| Crystal | Case | Functional | Remark | Standard reduction potential vs SHE [V] |
|---|---|---|---|---|
| aqueous half-reaction [RuO(H2O)5]²⁺ + H⁺ + e⁻ ⇌ [Ru(OH)(H2O)5]²⁺ | - | ωB97M-V/C-PCM//B3LYP-D4 with no outer waters | the same calculation in ωB97M-V/SMD missed its lab check | 1.37 |
| aqueous half-reaction [MoOF4(H2O)]⁻ + e⁻ ⇌ [MoF4(OH)2]²⁻ | - | r2SCAN-D4/SMD//B3LYP-D4 with 12 explicit outer waters | the method's mean absolute error on like measurements is 0.30 V | -0.90 |
| the aqueous half-reaction [RuO4] + e⁻ ⇌ [RuO4]⁻ | - | ωB97M-V/C-PCM//B3LYP-D4 with no outer waters and a literature proton hydration energy | the same calculation in ωB97M-V/SMD missed its lab check | 1.53 |
| aqueous half-reaction [FeF4(H2O)2]⁻ + e⁻ ⇌ [FeF4]²⁻ + 2 H2O | - | ωB97M-V/C-PCM//B3LYP-D4 with no outer waters and a literature proton hydration energy | the same calculation in ωB97M-V/SMD missed its lab check | -0.28 |
| aqueous half-reaction [MoO(OH)3(H2O)] + H2O + H⁺ + e⁻ ⇌ [Mo(OH)4(H2O)2] | - | PBE0-D3(BJ)/SMD//B3LYP-D4 with no outer waters | the same calculation in ωB97M-V/SMD missed its lab check; the method's mean absolute error on like measurements is 0.38 V | -0.55 |
| the aqueous half-reaction [Co(C6H5N3)(H2O)5]³⁺ + e⁻ ⇌ [Co(C6H5N3)(H2O)5]²⁺ | ligand, in any protonation state: benzotriazole | r2SCAN-D4/SMD//B3LYP-D4 with no outer waters and a literature proton hydration energy | the same calculation in ωB97M-V/SMD missed its lab check; the method's mean absolute error on like measurements is 0.26 V | 1.75 |
| the aqueous half-reaction [MoOF5]⁻ + e⁻ ⇌ [MoOF5]²⁻ | - | r2SCAN-D4/SMD//B3LYP-D4 with no outer waters and a literature proton hydration energy | the same calculation in ωB97M-V/SMD missed its lab check; the method's mean absolute error on like measurements is 0.26 V | 0.10 |
| the aqueous half-reaction [Co(NO3)(H2O)5]²⁺ + e⁻ ⇌ [Co(NO3)(H2O)5]⁺ | ligand, in any protonation state: nitrate | PBE0-D3(BJ)/SMD//B3LYP-D4 with 12 explicit outer waters | the method's mean absolute error on like measurements is 0.19 V | 2.01 |
| aqueous half-reaction [CrO3F2]²⁻ + H2O + 3 H⁺ + 3 e⁻ ⇌ [CrF2(OH)3(H2O)]²⁻ | - | LC-ωPBE-D3(BJ)/SMD//B3LYP-D4 with no outer waters | the same calculation in ωB97M-V/SMD missed its lab check; the method's mean absolute error on like measurements is 0.44 V | 1.34 |
| the aqueous half-reaction [VO2(H2O)4]⁺ + e⁻ ⇌ [VO(OH)2(H2O)2] + H2O | - | ωB97M-V/SMD//B3LYP-D4 with no outer waters and a literature proton hydration energy | this method missed its lab check; the method's mean absolute error on like measurements is 0.49 V | 1.16 |
| the aqueous half-reaction [RuO4]⁻ + H2O + H⁺ + e⁻ ⇌ [RuO3(OH)(H2O)]⁻ | - | ωB97M-V/C-PCM//B3LYP-D4 with no outer waters | the same calculation in ωB97M-V/SMD missed its lab check | 1.14 |
| aqueous half-reaction [Mn(NH3)6]³⁺ + e⁻ ⇌ [Mn(NH3)6]²⁺ | - | ωB97M-V/C-PCM//B3LYP-D4 with no outer waters and a literature proton hydration energy | the same calculation in ωB97M-V/SMD missed its lab check | 1.46 |